## bare ruthenium(0001), reaction HfCp(NMe2)3 → C11H22HfN3* + H* (by C-H scission; HfCp(NMe2)3 = (cyclopentadienyl)tris(dimethylamido)hafnium) at a full inhibitor layer of acetic acid (bound by AcOH → C2H3O2* + ½ H2; 7.6 per nm²), less one molecule per cell,, 10 Pa gas pressure, 1.57 nm² cell
transition-state theory on rev-vdW-DF2//r2SCAN+rVV10 results
remark: not checked against measurements; a product has no bond to the surface, and might desorb; with estimated vibrations
common logarithm of the rate coefficient for the reverse process (per second) at 250 °C: 8.4

## clean TiN (100) facet, reaction Ru(EtCp)2 → C14H17Ru* + H* (by C-H scission, on the surface's metal atoms; Ru(EtCp)2 = bis(ethylcyclopentadienyl)ruthenium), 10 Pa gas pressure, 1.16 nm² cell
transition-state theory on optB88-vdW//r2SCAN+rVV10 results
remark: r2SCAN+rVV10 missed its lab check on sticking probabilities; crowded by its periodic images
common logarithm of the rate coefficient for the reverse process (per second) at 250 °C: 6.0
log10 of the reaction probability at 250 °C: -6.0

## methylated amorphous SiO2 (a model of SiOCH), with 2.8 Si-CH3 and 1.4 OH per nm², carrying the product of O-H* + Ru(PhEt)(Et-chd) → O-Ru(PhEt)(Et-chd·H)*, reaction Ru(PhEt)(Et-chd·H)* + H2 → Ru(Et-chd·H)(H2)* + PhEt (with further changes of bonds), 10 Pa gas pressure, 1.45 nm² cell
transition-state theory on rev-vdW-DF2//r2SCAN+rVV10 results
remark: not checked against measurements; a lower path may exist; a structure isn't fully relaxed; an unconfirmed saddle; one patch of a glass that a learned potential made; other bonds change too; the saddle may be that of another motion; the slab may have a lower form; with estimated vibrations
common logarithm of the rate coefficient for the reverse process (per second) at 250 °C: -0.8

## a-HfO2 (6.7 OH/nm²), reaction [C2H3O2]* + Hf(MeCp)2Me2 → Me* + [C2H3O2]Hf(MeCp)2Me* (Hf(MeCp)2Me2 = dimethylbis(methylcyclopentadienyl)hafnium) at a full inhibitor layer of acetic acid (bound by AcOH + OH* → C2H3O2* + H2O; 6.7 per nm²), 10 Pa gas pressure, 1.19 nm² cell
transition-state theory on rev-vdW-DF2//r2SCAN+rVV10 results
remark: not checked against measurements; from a constrained structure, not a true saddle; one patch of a glass that a learned potential made; other bonds change too; with estimated vibrations
common logarithm of the rate coefficient for the reverse process (per second) at 250 °C: 8.9

## bare tungsten(110), reaction MoF6 → MoF5* + F* at a full inhibitor layer of 3-hexyne (bound by hexyne → C6H9* + ½ H2; 3.4 per nm²), 10 Pa gas pressure, 1.48 nm² cell
transition-state theory on optB88-vdW//r2SCAN+rVV10 results
remark: not checked against measurements; a product has no bond to the surface, and might desorb; each molecule is taken to wait as the bound ion; from a constrained structure, not a true saddle; its electronic state is in doubt; with estimated vibrations
common logarithm of the rate coefficient for the reverse process (per second) at 400 °C: 8.1

## a-Al2O3 (7.2 OH/nm²), reaction C6H5S* + H2 → PhSH + H* at a full inhibitor layer of benzenethiol (bound by PhSH + OH* → C6H5S* + H2O; 2.7 per nm²), 10 Pa gas pressure, 1.11 nm² cell
transition-state theory on rev-vdW-DF2//r2SCAN+rVV10 results
remark: r2SCAN+rVV10 missed its lab check on layers' densities and losses; a higher saddle may lie on the way; one patch of a glass that a learned potential made; the reference surface relaxed to a lower form; the slab has a lower form
common logarithm of the rate coefficient for the reverse process (per second) at 250 °C: 8.7
log10 of the reaction probability at 250 °C: -15.7

## bare copper(111), reaction [C2H3O2]* + HfI4 → I* + [C2H3O2]HfI3* at a full inhibitor layer of acetic acid (bound by AcOH → C2H3O2* + ½ H2; 6.7 per nm²), 10 Pa gas pressure, 1.48 nm² cell
transition-state theory on r2SCAN+rVV10 results
remark: not checked against measurements; a product has no bond to the surface, and might desorb; the top may be a constrained point on the way into the layer; with estimated vibrations
common logarithm of the rate coefficient for the reverse process (per second) at 250 °C: -1.1